| crystal | symmetry | system | functional | volume in LDA [Å³ per atom] | formation energy in LDA [eV per atom] |
|---|---|---|---|---|---|
| ZrV2H3 | R-3m | compare: mixture | DFT-LDA | 9.17 | -0.435 |